First-principles data

formula	case	functional	remark	result
bare ruthenium(0001)	reaction C2H5S2* → C2H4 + HS* + S* at a full inhibitor layer of 1,2-ethanedithiol (bound by ethanedithiol → C2H5S2* + ½ H2; 3.2 per nm²), cell footprint 1.57 nm²	r²SCAN+rVV10	this method missed its lab check on layers' densities and losses; other bonds change too; the products may lie far above their lowest places	reaction energy (to the adsorbed products) -1.34 eV
amorphous HfO<sub>2</sub> with 6.7 OH/nm²	reaction SiMe2(C2H4CF3)(NMe2) → SiMe2(C2H4CF3)* + NMe2* (SiMe2(C2H4CF3)(NMe2) = (dimethylamino)dimethyl(3,3,3-trifluoropropyl)silane), 10 Pa gas pressure, 1.19 nm² cell	transition-state theory on ωB97M-V//r²SCAN+rVV10	r2SCAN+rVV10 missed its lab check on sticking probabilities; one patch of a glass that a learned potential made; other bonds change too; the product can fall back, so it assumes a further step that takes 1 s; the saddle covers only part of the step; with estimated vibrations	log10 of the net rate per site in s⁻¹, ignoring competing reactions (150 °C) -9.5; log10 of the net rate per site in s⁻¹, ignoring competing reactions (250 °C) -10.4; log10 of the net rate per site in s⁻¹, ignoring competing reactions (350 °C) -11.5; log10 of the net rate per site in s⁻¹, ignoring competing reactions (450 °C) -12.3
bare tungsten(110)	bis(tert-butylimido)bis(dimethylamido)molybdenum adsorbed on a full inhibitor layer of aniline (bound by aniline → C6H6N* + ½ H2; 2.7 per nm²), cell footprint 1.48 nm²	r²SCAN+rVV10	not checked against measurements	molecular adsorption energy (negative if bound) -1.08 eV
bare TiN(100) slab	reaction Si2Cl6 → SiCl3* + SiCl3* at a full inhibitor layer of aniline (bound by aniline → C6H6N* + ½ H2; 4.5 per nm²), cell footprint 1.78 nm²	r²SCAN+rVV10	not checked against measurements; a higher saddle may lie on the way; other bonds change too; the inhibitors move aside, over an unknown barrier	transition-state energy (relative to the separated reactants) 2.76 eV; shift of the transition-state energy by the inhibitor (inhibited less uninhibited surface, each at its best site) 5.25 eV
bare Cu(111)	reaction Hf(MeCp)2Me2 → Hf(MeCp)2Me* + Me* (Hf(MeCp)2Me2 = dimethylbis(methylcyclopentadienyl)hafnium), 1.48 nm² cell	rev-vdW-DF2//r²SCAN+rVV10	not checked against measurements	reaction energy (from the separated reactants to the adsorbed products) -0.62 eV
methylated amorphous SiO<sub>2</sub> with 2.8 × 10¹⁴ Si-CH<sub>3</sub>/cm² and 1.4 × 10¹⁴ OH/cm² (SiOCH model)	reaction O-H* + Ru(EtCp)(NC4H4) → O-Ru(NC4H4)* + EtCpH (Ru(EtCp)(NC4H4) = (ethylcyclopentadienyl)(pyrrolyl)ruthenium), 10 Pa gas pressure, 1.45 nm² cell	transition-state theory on optB88-vdW//r²SCAN+rVV10	r2SCAN+rVV10 missed its lab check on sticking probabilities; a lower path may exist; one patch of a glass that a learned potential made; the slab may have a lower form	log10 of the rate constant of the reaction from the adsorbed state in s⁻¹ (250 °C) -8.9